Q: What does the study of doping limits (r2SCAN+rVV10, against HSE06's band edges) give for K2ZnSnTe4 [I-42m]?
A: The E_C − E_F at the n-type doping limit is -0.27 eV and the p-type dopability limit above the valence band edge is 0.23 eV.

Q: What does the study of doping limits (r2SCAN+rVV10, against HSE06's band edges) give for Zn3Te2Se [Cc]?
A: The E_C − E_F at the n-type doping limit is 0.292 eV and the p-type dopability limit above the valence band edge is -0.54 eV.

Q: What does the study of doping limits (r2SCAN, against HSE06's band edges) give for B2BeC2 [Pmmn]?
A: The E_C − E_F at the n-type doping limit is -1.49 eV and the p-type dopability limit above the valence band edge is 0.43 eV.

Task: estimate the the study of doping limits (r2SCAN, against HSE06's band edges) result for CdIn4P4S [R3m].
Answer: E_C − E_F at the n-type doping limit -0.20 eV, p-type dopability limit above the valence band edge 0.38 eV and lower of the two doping limits, each measured into the gap from its band edge -0.20 eV

Q: What does the study of doping limits (r2SCAN+rVV10, against HSE06's band edges) give for CdIn4SSb4 [R3m]?
A: The E_C − E_F at the n-type doping limit is -0.171 eV and the p-type dopability limit above the valence band edge is -0.33 eV.

Q: What does the study of doping limits (r2SCAN, against HSE06's band edges) give for AgNaO [I4/mmm]?
A: The E_C − E_F at the n-type doping limit is -0.18 eV and the p-type dopability limit above the valence band edge is 0.30 eV.

Q: What does the study of doping limits (r2SCAN, against HSE06's band edges) give for GaSiO3 [P-31m]?
A: The E_C − E_F at the n-type doping limit is 2.44 eV and the p-type dopability limit above the valence band edge is 1.16 eV.

Task: estimate the the study of doping limits (r2SCAN, against HSE06's band edges) result for Sb2Zn [P4_32_12].
Answer: E_C − E_F at the n-type doping limit -0.12 eV and p-type dopability limit above the valence band edge -0.19 eV

Q: What does the study of doping limits (r2SCAN, against HSE06's band edges) give for CdIn4As4Se [R3m]?
A: The E_C − E_F at the n-type doping limit is -0.704 eV and the p-type dopability limit above the valence band edge is 0.15 eV.

Q: What does the study of doping limits (r2SCAN, against HSE06's band edges) give for MgSe3Zn2 [Cc]?
A: The E_C − E_F at the n-type doping limit is -0.109 eV and the p-type dopability limit above the valence band edge is -0.15 eV.

Task: estimate the the study of doping limits (r2SCAN+rVV10, against HSE06's band edges) result for Cd3ZnSe4 [I-42m].
Answer: E_C − E_F at the n-type doping limit -0.70 eV and p-type dopability limit above the valence band edge -0.22 eV

Task: estimate the the study of doping limits (r2SCAN+rVV10, against HSE06's band edges) result for Al2BaO7Sb2 [R32].
Answer: E_C − E_F at the n-type doping limit 0.72 eV